DFT results

1. Co native oxide surface model: wurtzite CoO(0001), 5.7 OH/nm², all bridging, full inhibitor layer of butanethiol (bound by BuSH + OH* → C4H9S* + H2O), surface cell area 1.40 nm², 5.7 molecules nm⁻²: r2SCAN+rVV10 mean length of the S-Co bonds to the surface 2.33 Å, mean Bader charge of a molecule's largest adsorbed fragment -0.50 e, change in the cell's dipole moment from the uninhibited surface (positive if its positive end points outward) 0.23 e Å